Calculated properties

[DFT (r2SCAN)] Ga4Al2AsSb5 (C2), +1% biaxial strain in (001), no Poisson relaxation: theoretical lowest direct band-gap energy E_dir = 0.640 eV
[DFT (r2SCAN)] AuInGa4Se8 (P-42m): me* = 0.14 m₀
[DFT (r2SCAN)] MgLa2CrO6 (R-3), -1.6% biaxial strain in the (0001) plane: theoretical E_gap = 0.0 eV
[DFT (r2SCAN)] NaAl2S3I (Cm), lattice fixed to that of AgAl2S3I (remark: doubtful): me* = 0.42 m₀
[DFT (r2SCAN)] VMn2GaO6 (R3), +1.6% biaxial strain in (0001), no Poisson relaxation: density of electronic states g(E) within roughly 0.2 eV on either side of the Fermi level = 0.268 states/eV per atom, spin polarization P close to the Fermi level = 100 %, largest local magnetic moment (spin contribution) = 4.173 μB, strain-induced change in total energy = 7.129 meV per atom, mean in-plane stress σ∥ (positive = tensile) = 6.926 GPa
[SevenNet-0 (machine-learned potential)] SnSSe (Pm) (remark: doubtful: it includes the strain energy of another functional's geometry): formation energy per atom = -0.4 eV/atom
[DFT (LDA)] ordered Ga0.5Al0.5N (Cm), +1.5% biaxial strain in (100), no Poisson relaxation: harmonic mean of the directional hole effective masses = 0.533 m₀
[r2SCAN+rVV10] Cr2Pd3Pt5 (Pm), spins alternating (001) planes: theoretical E_gap = 0.0 eV